Q: What does PET-MAD-S 1.6 (machine-learned potential) give for F12 Ga1 Nb1 Rb4 (space group P-3m1, no. 164)?
A: The elastic constant C44 is 7.69 GPa.

Task: estimate the PBE result for Ga1 In2 N3 (space group P3m1, no. 156) (remark: doubtful).
Answer: elastic constant C44 52.80 GPa, Poisson's ratio (Hill average) 0.302, Vickers hardness (empirical estimate) 9.094 GPa, longitudinal speed of sound in a polycrystal 5.736 km/s, transverse speed of sound in a polycrystal 3.053 km/s and elastic Debye temperature 415.3 K

Q: What does PBE give for KLaSn2O6 (space group P4/mmm) (remark: doubtful)?
A: The hole mass (harmonic mean over directions) is 2.101 m_e.

Q: What does r2SCAN give for W2C (space group P-31m) (-1.2% biaxial strain in the (10-10) plane)?
A: The density of states within about 0.2 eV of the Fermi level is 0.538 states/eV per atom, the energy relative to the unstrained cell is 7.095 meV/atom and the mean in-plane stress, positive in tension is -7.546 GPa.

Task: estimate the r2SCAN result for Ag3In3Sn2 (space group Pmm2) (at 1 GPa).
Answer: lattice constant a 4.492 Å, lattice constant b 6.268 Å, lattice constant c 6.507 Å, density 8.207 g/cm³, mean distance to the nearest neighbour 2.898 Å and shortest distance from Ag to its first shell of neighbours 2.807 Å

Task: estimate the r2SCAN result for C1 O8 Si3 (space group P1, no. 1).
Answer: calculated smallest direct gap 6.657 eV

Task: estimate the MACE-MPA-0+D3(BJ) (machine-learned potential) result for Al1 N3 Sc1 Y1 (space group P3m1, no. 156).
Answer: elastic constant C44 126.9 GPa, Poisson's ratio (Hill average) 0.240, longitudinal speed of sound in a polycrystal 8.440 km/s, transverse speed of sound in a polycrystal 4.937 km/s and elastic Debye temperature 727.5 K

Q: What does HSE06 give for a sheet of FeBr2 (+2% biaxial strain in its plane) (remark: doubtful: this k-mesh is coarse for a metal)?
A: The work function is 5.4 eV.